First-principles data

pristine Ru(0001) compared to a-SiO2 with a surface OH density of 4.1 per nm², initial uptake of tricarbonyl(trimethylenemethane)ruthenium after the inhibitor N,N-dimethylaniline (100 Pa; a layer with a one-molecule gap in each cell wherever it stays), precursor pressure at the surface 10 Pa by transition-state theory on rev-vdW-DF2//r2SCAN+rVV10 (no better than guessing on published processes) (remark: this method missed its lab check on sticking probabilities; first steps on ideal surfaces, not a film's selectivity; one patch of a glass that a learned potential made; the limits are for a further step that takes 1 s or no time; the reference surface relaxed to a lower form; the slab has a lower form; this approach missed its lab check on selectivity; uptake on Ru(0001) may be too high) → lower bound on the base-10 logarithm of the uptake rate on Ru(0001) relative to SiO2 at 250 °C 7.9, lower bound on the base-10 logarithm of the uptake rate on Ru(0001) relative to SiO2 at 350 °C 7.5, upper limit of log10(R_Ru(0001)/R_SiO2) for uptake at 250 °C 10.3, upper limit of log10(R_Ru(0001)/R_SiO2) for uptake at 350 °C 11.6